Simulation summary

Formula, Symmetry, Functional, Energy of formation [eV per atom]
Sr6MgPd, Amm2, r²SCAN, -0.14